DFT results

According to SevenNet-0+D3(BJ) (machine-learned potential), Sr2CaNSb (Imma) has an energy of formation of -1.06 eV per atom.